compound; space group; system; method; result
TaNbV4; F-43m; cell parameters taken from ZrNbV4; MACE-MPA-0 (machine-learned potential); lowest optical phonon frequency at Γ (imaginary shown as negative) 131.3 cm^-1
Hg2SSe; P-4m2; -; PET-OMat-S (machine-learned potential); E_f -0.2 eV/atom